Within DFT (r2SCAN), HfSi on Si(001), with segregated S is found to have an interface energy of 1.40 J/m².
Within DFT (r2SCAN), Dy on an AlSb(110) substrate is found to have an interface energy of -1.57 J/m².
Within DFT (r2SCAN), WB2 on a Si(100) substrate is found to have an interface energy of 1.60 J/m².
Within DFT (r2SCAN), TaNi2 on a 3C-SiC(100) substrate is found to have an interface energy of 1.17 J/m².
CoSi on Si(001), with segregated In was studied in DFT (r2SCAN), where its interface energy equals 1.54 J/m².
ZrSi on a Si(111) substrate, with segregated Se was studied in DFT (r2SCAN), where its interface energy equals 0.65 J/m².
Within DFT (r2SCAN), TaPt2 on Ga2AsSb(001) is found to have an interface energy of 0.80 J/m².
TiOs on an InGaAs2(110) substrate was studied in DFT (r2SCAN), where its interface energy equals 0.97 J/m².
MoRh3 on 6H-SiC(0001) was studied in DFT (r2SCAN), where its interface energy equals 0.21 J/m².
HfC on an AlN(0001) substrate was studied in DFT (r2SCAN), where its interface energy equals 1.21 J/m².
CuS2 on a ZnTe(001) substrate was studied in DFT (r2SCAN), where its interface energy equals -0.49 J/m².
HfSi2 on AlGaAs2(110) was studied in DFT (r2SCAN), where its interface energy equals 0.92 J/m².